Simulation summary

compound	space group	functional	result
Nd7O5(SeO3)4Cl3	No. 2	r²SCAN	occupation n_5d per Nd atom 1.2; band center ε_5d − E_VBM of occupied Nd states -2.21 eV; occupation n_4p per Se atom 2.1; band center ε_4p − E_VBM of occupied Se states -4.90 eV; occupation n_3p per Cl atom 5.6; band center ε_3p − E_VBM of occupied Cl states -1.33 eV
Sr6Ag2Zn	Fmmm	r²SCAN	occupation n_4d per Ag atom 9.9; Ag 4d-band center vs. EF (occupied states) -4.81 eV; occupation n_3d per Zn atom 10; Zn 3d-band center vs. EF (occupied states) -7.11 eV
C18H19NO2	No. 2	r²SCAN+rVV10	occupation n_2p per N atom 3.4; band center ε_2p − E_VBM of occupied N states -5.02 eV
KNa2ThF8	I-4m2	r²SCAN	occupation n_3p per K atom 6.0; K 3p-band center vs. EF (occupied states) -8.64 eV; occupation n_6d per Th atom 1.1; Th 6d-band center vs. EF (occupied states) -2.14 eV; occupation n_5f per Th atom 0.6; Th 5f-band center vs. EF (occupied states) -1.19 eV
KTl3U2S6	C2/m	r²SCAN+rVV10	occupation n_3p per K atom 6.0; band center ε_3p − E_VBM of occupied K states -13.76 eV; occupation n_6s per Tl atom 1.9; band center ε_6s − E_VBM of occupied Tl states -5.07 eV; occupation n_6p per Tl atom 0.9; occupation n_6d per U atom 2.3
ZrNiAg	P4/nmm	r²SCAN	occupation n_4d per Zr atom 3.2; Zr 4d-band center vs. EF (occupied states) -2.45 eV; occupation n_3d per Ni atom 8.8; Ni 3d-band center vs. EF (occupied states) -2.08 eV; occupation n_4d per Ag atom 9.7; Ag 4d-band center vs. EF (occupied states) -5.41 eV
C19H15BrN2O	No. 2	r²SCAN+rVV10	occupation n_2p per C atom 2.7; band center ε_2p − E_VBM of occupied C states -5.46 eV; occupation n_1s per H atom 0.6; band center ε_1s − E_VBM of occupied H states -6.66 eV; occupation n_2p per O atom 4.6; band center ε_2p − E_VBM of occupied O states -5.55 eV
TlAcTa2O7	No. 123	r²SCAN	occupation n_5f per Ac atom 0.4; band center ε_5f − E_VBM of occupied Ac states -2.24 eV; occupation n_5d per Ta atom 2.3; band center ε_5d − E_VBM of occupied Ta states -3.64 eV; occupation n_2p per O atom 4.8; band center ε_2p − E_VBM of occupied O states -2.26 eV
Ba2Co4Si5	Cmcm	r²SCAN	occupation n_5p per Ba atom 5.9; band center ε_5p − E_VBM of occupied Ba states -13.13 eV; occupation n_3d per Co atom 8.0; band center ε_3d − E_VBM of occupied Co states -1.95 eV; occupation n_3p per Si atom 3.1; band center ε_3p − E_VBM of occupied Si states -3.27 eV
La2ZrRh4As3	No. 115	r²SCAN	occupation n_4d per Rh atom 8.3; Rh 4d-band center vs. EF (occupied states) -2.90 eV; occupation n_4s per As atom 1.5; As 4s-band center vs. EF (occupied states) -11.92 eV; occupation n_4p per As atom 3.5; As 4p-band center vs. EF (occupied states) -4.22 eV
Sr3Te4O11	No. 2	r²SCAN	occupation n_5s per Te atom 1.3; band center ε_5s − E_VBM of occupied Te states -8.05 eV; occupation n_5p per Te atom 2.0; band center ε_5p − E_VBM of occupied Te states -3.95 eV; occupation n_2p per O atom 5.1; band center ε_2p − E_VBM of occupied O states -2.21 eV
Rb3KZn2Sn2	No. 6	r²SCAN	occupation n_4p per Rb atom 6.0; band center ε_4p − E_VBM of occupied Rb states -12.63 eV; occupation n_3p per K atom 6.0; band center ε_3p − E_VBM of occupied K states -15.45 eV; occupation n_3d per Zn atom 10; band center ε_3d − E_VBM of occupied Zn states -7.14 eV
melilite-type Ba2MgSi2O7	-	r²SCAN	occupation n_5p per Ba atom 5.9; band center ε_5p − E_VBM of occupied Ba states -9.84 eV; occupation n_3p per Si atom 0.9; band center ε_3p − E_VBM of occupied Si states -3.37 eV; occupation n_2p per O atom 5.3; band center ε_2p − E_VBM of occupied O states -1.79 eV
ScPtGa4	No. 63	r²SCAN	occupation n_4p per Ga atom 2.2; Ga 4p-band center vs. EF (occupied states) -4.05 eV
ScCuIn5	No. 123	r²SCAN	occupation n_3d per Sc atom 2.0; Sc 3d-band center vs. EF (occupied states) -1.92 eV; occupation n_3d per Cu atom 9.7; Cu 3d-band center vs. EF (occupied states) -3.72 eV; occupation n_5s per In atom 1.1; In 5s-band center vs. EF (occupied states) -5.80 eV
Tl2TcClF5	I4mm	r²SCAN	occupation n_3p per Cl atom 5.3; band center ε_3p − E_VBM of occupied Cl states -2.45 eV; occupation n_2p per F atom 5.5; band center ε_2p − E_VBM of occupied F states -4.02 eV
LiCa2NpN4	No. 139	r²SCAN	occupation n_6d per Np atom 2.1; band center ε_6d − E_VBM of occupied Np states -3.43 eV; occupation n_5f per Np atom 3.8; band center ε_5f − E_VBM of occupied Np states -2.05 eV; occupation n_2p per N atom 4.1; band center ε_2p − E_VBM of occupied N states -2.45 eV
Rb2CeY2S6	C2/m	r²SCAN+rVV10	occupation n_3p per S atom 4.8; band center ε_3p − E_VBM of occupied S states -1.17 eV
Nb4GaC2N	No. 187	r²SCAN	occupation n_4d per Nb atom 3.6; Nb 4d-band center vs. EF (occupied states) -3.67 eV; occupation n_4s per Ga atom 1.1; Ga 4s-band center vs. EF (occupied states) -6.58 eV; occupation n_4p per Ga atom 2.1; Ga 4p-band center vs. EF (occupied states) -3.10 eV
La3Y3ScSe8	No. 166	r²SCAN+rVV10	occupation n_4p per Se atom 4.6; Se 4p-band center vs. EF (occupied states) -4.49 eV
EuSnI4	No. 10	r²SCAN+rVV10	occupation n_5d per Eu atom 1.3; occupation n_4f per Eu atom 7.0; band center ε_4f − E_VBM of occupied Eu states -0.09 eV; occupation n_5s per Sn atom 2.0; band center ε_5s − E_VBM of occupied Sn states -7.03 eV; occupation n_5p per Sn atom 1.6
CuInF6	No. 148	r²SCAN	occupation n_2p per F atom 5.6; band center ε_2p − E_VBM of occupied F states -1.72 eV
ScPd3Sn2	No. 65	r²SCAN	occupation n_3d per Sc atom 1.7; Sc 3d-band center vs. EF (occupied states) -2.75 eV; occupation n_4d per Pd atom 9.4; Pd 4d-band center vs. EF (occupied states) -3.48 eV; occupation n_5s per Sn atom 1.5; Sn 5s-band center vs. EF (occupied states) -7.54 eV
SrCoZnP	No. 129	r²SCAN+rVV10	occupation n_3d per Co atom 8.0; Co 3d-band center vs. EF (occupied states) -2.33 eV; occupation n_3d per Zn atom 10; Zn 3d-band center vs. EF (occupied states) -7.32 eV; occupation n_3p per P atom 4.1; P 3p-band center vs. EF (occupied states) -4.38 eV